- amorphous indium gallium zinc oxide with an atomic ratio of In:Ga:Zn = 3:2:1, In atom (bonded to 6 O at 2.12 to 2.23 Å), quenched structure 4, no defects: r2SCAN with semicore states (remark: such values missed their lab check, which had only other elements; a learned potential made the glass) ¹¹⁵In C_Q 165 MHz